Computed values

Crystal	Symmetry	Case	Method	Remark	Result
Al4GaAs5(0 1 0) slab	Cm	4.0 Å thick layer	PBEsol	-	E_surf 0.65 J m⁻²
VF2	P42/mnm	(001) surface, 4.9 Å film	PW91	doubtful: it includes the strain energy of another functional's geometry	E_surf 1.03 J m⁻²
GeSi7	Cmm2	-	GFN1-xTB (tight binding)	-	atomic volume 23.4 Å³/atom
ZnSe	-	slab model of the (110) surface, thickness t ≈ 10 Å	revTPSS	-	ionisation energy 5.70 eV